Computed values

otherwise H-covered Si(001)-2×1, reaction SbCl3(g) → SbCl2* + Cl* (dissociative adsorption) at neighbouring atoms of two dimers in one row (bare Si and bare Si), 2.36 nm² cell by r²SCAN+rVV10 → length of the new Sb-Si bond in the product 2.63 Å, length of the new Cl-Si bond in the product 2.09 Å